{"formula": "Mg2SeSO2", "sg": "R3m, no. 160", "case": "1 + 1 superlattice", "xc": "DFT-PBEsol", "enthalpy of formation [eV per atom]": -1.21}
{"formula": "Ta3Nb3C2N4", "sg": "Pmm2", "case": "2 + 2 superlattice", "xc": "PET-OMat-S (machine-learned potential)", "enthalpy of formation [eV per atom]": -0.91}
{"formula": "MgGeO3", "sg": "Cm, no. 8", "xc": "DFT (LDA)", "remark": "doubtful: it includes the strain energy of another functional's geometry", "enthalpy of formation [eV per atom]": -2.15, "experimental value": "MgGeO3 (phase not stated): formation enthalpy -1208.3 kJ/mol (298 K)"}
{"formula": "Be4IBr6Cl", "sg": "Pm", "case": "1 + 1 superlattice", "xc": "PET-OMat-S+D3(BJ) (machine-learned potential)", "enthalpy of formation [eV per atom]": -1.23}
{"formula": "AuCu2", "sg": "P-3m1, no. 164", "xc": "DFT-r2SCAN", "enthalpy of formation [eV per atom]": 0.06}
{"formula": "PdNiZn2", "sg": "Pmmm, no. 47", "xc": "DFT-PBEsol", "remark": "doubtful: it includes the strain energy of another functional's geometry", "enthalpy of formation [eV per atom]": -0.39}
{"formula": "HfZrW2N4", "sg": "P-3m1, no. 164", "case": "1 + 1 superlattice", "xc": "SevenNet-0 (machine-learned potential)", "enthalpy of formation [eV per atom]": -0.85}
{"formula": "BaCaZrNbO6", "sg": "Cm, no. 8", "case": "1 + 1 superlattice", "xc": "DFT (LDA)", "remark": "doubtful: it includes the strain energy of another functional's geometry", "enthalpy of formation [eV per atom]": -3.37}